DFT results

Compound & Space group & Theory & Reflectance dip wavelength [nm] & dip reflectivity R$_{dip}$ [%] \\
\hline
Ce1 Ni2 & Fd$\bar{3}$m & r2SCAN & 460 & 61 \\